Computed values

At the rev-vdW-DF2//r2SCAN+rVV10 level, the etch step (*N)3Si(NH2) + HCl(g) → (*N)3SiCl + NH3(g) (HCl replacing NH2) on amorphous Si3N4 with NH2 and NH surface densities of 4.3 and 4.3 nm⁻² (reacting Si initially has N nearest neighbors at 1.73, 1.73, 1.79 and 1.79 Å and loses its bond to the one at 1.73 Å, 1.16 nm² cell) (remark: r2SCAN+rVV10 missed its lab check on barriers; a higher saddle may lie on the way; a proton is already shared or passed in the adsorbed state; its edge-sharing tetrahedra may be unusually reactive; one patch of a glass that a learned potential made; one site of one small amorphous model; the saddle covers only a later part of the step; the surface is metastable, as it has a lower form) shows an activation barrier (from the adsorbed state) of 1.13 eV.

According to HSE06-D3(BJ)//r2SCAN+rVV10, the etch step (*O)3Si(NH2) + HF(g) → (*O)2SiF(NH2) + *OH (HF breaking the Si-O back bond) on α-cristobalite SiO2(101) with 4.9 NH2 per nm² (1.63 nm² cell) (remark: r2SCAN+rVV10 missed its lab check on barriers; a higher saddle may lie on the way; the saddle covers only a later part of the step; the surface is metastable, as it has a lower form) has an activation barrier (from the adsorbed state) of 1.52 eV and a transition-state energy (relative to the separated reactants) of 0.87 eV.

At the HSE06-D3(BJ)//r2SCAN+rVV10 level, the ligand transfer O* + MoF6 → O-MoF5* + F*, which hands F to a top Al atom (originally bonded to 3 O) on bare amorphous Al2O3 (1.11 nm² cell) (remark: not checked against measurements; a higher saddle may lie on the way; a ligand has nearly transferred in the adsorbed state; one patch of a glass that a learned potential made) shows an activation barrier (from the adsorbed state) of 0.13 eV.

At the rev-vdW-DF2//r2SCAN+rVV10 level, the etch step (*Si)SiF3 + HF(g) + NH3(g) → *SiH + NH3(g) + SiF4(g) (HF breaking the last Si-Si back bond, with NH3 as the proton's relay; once the site has reacted with 2 HF) on Si(110) surface with each topmost Si atom bonded to one H atom (cell area 1.25 nm²) (remark: r2SCAN+rVV10 missed its lab check on barriers) shows an activation barrier (from the adsorbed state) of 0.51 eV.